Simulation summary

O vacancy near the interface of Hf0.5Zr0.5O2/SiO2 on Si(001), 1.8 Å into the amorphous Hf0.5Zr0.5O2 from interface 3, the second interface of SiO2 with Hf0.5Zr0.5O2, at a site bonded to 1 Hf + 1 Si
functional: HISS
remark: one site in one model; shallow levels aren't counted
thermodynamically stable charge state across the entire band gap of Si: 0.00 e

tetragonal PbTiO3 with an oxygen vacancy at a 180° domain wall on the (100) plane, under SrTiO3 epitaxial constraint on a and b, charge state +2, defect at (0.5, 0, 0.5) in paraelectric-cell coordinates, wall area per defect 65 Å², wall advancing as a flat plane
functional: HSE06 on r²SCAN+rVV10 geometries
remark: not checked against measurements; may not be converged with the cell's length
total barrier to moving the same area of domain wall with no defect present: 0.402 eV

an isolated pair of neutral Ne and Hf atoms, lowest electronic state found, spin-unrestricted
functional: scalar-relativistic r²SCAN
twice the total spin projection (2S_z) at 0.6 Å: 0.00
twice the total spin projection (2S_z) at 0.7 Å: 2
twice the total spin projection (2S_z) at 0.8 Å: 2
twice the total spin projection (2S_z) at 1.8 Å: 2
twice the total spin projection (2S_z) at 2 Å: 2
twice the total spin projection (2S_z) at 2.2 Å: 2

H adsorbed on clean Ge(100)-p(2×2) with tilted dimers, 9.4 atoms/nm², reaction H(g) → H(surface), in-plane supercell area: 1.28 nm2
functional: r²SCAN+rVV10
remark: this method missed its lab check on metals; a rebuilt layer, which a real surface needn't reach
integral reaction energy at this coverage, averaged from zero coverage: -2.78 eV

gaseous MnCp(OH), name: (cyclopentadienyl)(hydroxo)manganese
functional: ωB97M-V//ωB97X-D3(BJ)
Mn 4s component of the MO hosting the attached electron after geometry relaxation of the anion: 53 %
Mn 3d component of the MO hosting the attached electron after geometry relaxation of the anion: 23 %
proportion of the added electron's orbital lying outside the occupied shells of the free atoms at the optimized anion geometry: 19 %
√⟨r²⟩ of the excess-electron orbital at the anion's equilibrium structure: 2.5 angstrom

the gas-phase dissociation TiF2(NH3) → TiF2 + NH3
functional: PBE0-D3(BJ)//ωB97X-D3(BJ)
remark: not checked against measurements
D_0: 1.23 eV

gaseous AlCl(OH)2⁺, doublet, cation of: chlorodihydroxoaluminium
functional: ωB97X-D3(BJ)
lowest net Hirshfeld spin on a coordinated OH group: 0.00
maximum Hirshfeld spin population on a single hydroxo ligand: 0.48

copper (Fm-3m), B interstitial (B_i)
functional: RPBE
remark: not checked against measurements
relative formation energy of B (most stable site = 0): 0.00 eV

amorphous InGaO_x (In/Ga = 2/1), Ga atom (bonded to 5 O; to 6 O without the defect; 2.13 Å from the defect) at an O vacancy (charge +2; the missing O was bonded to 1 In and 2 Ga; nearest metals Ga at 2.1 Å, In at 2.4 Å, Ga at 2.6 Å, In at 3.3 Å and In at 3.3 Å)
functional: r²SCAN
remark: not checked against measurements; a learned potential made the glass; without the cell's charged background, about 0.2 eV higher per unit of positive charge; with the core hole its sign may differ
initial-state Ga 1s binding energy relative to the average for gallium in the defect-free film: 0.32 eV
Ga 1s BE shift (initial state only, same atom, defective minus pristine): 0.44 eV

low-density non-crystalline InGaZnO4 (mass density 4.75 g/cm³), O atom (neighbours Ga at 1.86 Å (which has 4 O), Zn at 1.99 Å (4 O), In at 2.13 Å (5 O); 1.7 Å from the defect) at an O vacancy (charge +2; the missing O was bonded to 1 In, 1 Ga and 1 Zn; nearest metals Zn at 2.0 Å, In at 2.3 Å, Ga at 2.9 Å, Zn at 3.2 Å and Ga at 3.3 Å)
functional: r²SCAN ΔSCF
remark: not checked against measurements; a learned potential made the glass; without the cell's charged background, about 0.2 eV higher per unit of positive charge
E_B(O 1s) − ⟨E_B(O 1s, defect-free film)⟩: 0.47 eV

gas-phase dissociative ionization e⁻ + BH(OMe) → B(OMe)⁺ + H + 2 e⁻
functional: B2GP-PLYP-D3(BJ)//ωB97X-D3(BJ)
remark: not checked against measurements
thermodynamic threshold energy at 0 K: 11.21 eV

clean RuAl(110), P atom (bonded to 3 Cl, and to Ru of the surface) of intact adsorbed PCl3, adsorbate coverage of 1.00 per nm²
functional: r²SCAN ΔSCF on r²SCAN+rVV10 geometries
remark: not checked against measurements; at best metastable, as a reacted form is lower
phosphorus 2p3/2 core-electron binding energy shift (ΔCEBE) from P bonded to 3 Cl in gaseous PCl3, after addition of the work function of the surface without adsorbate: -3.56 eV
initial-state P 2p3/2 CLS vs P bonded to 3 Cl in PCl3(g), after adding Φ of the adsorbate-free surface: 0.05 eV
P 2p3/2 binding-energy shift due to final-state effects, relative to phosphorus bonded to 3 chlorine atoms in gaseous PCl3, after adding the work function of the surface without adsorbates: -3.61 eV